Simulation summary

At the r2SCAN+D3(BJ) level, Al<sub>2</sub>SnTe in #122 shows a lowest q = 0 optical phonon frequency ν<sub>opt</sub> (minus sign if imaginary) of 61.78 cm^-1, an average ε<sub>∞</sub> of 11.36 and a static refractive index n(0) averaged over directions of 3.371.
According to PBEsol, CdZn<sub>6</sub>Se<sub>7</sub> in #160 has a lowest q = 0 optical phonon frequency ν<sub>opt</sub> (minus sign if imaginary) of 25.36 cm^-1.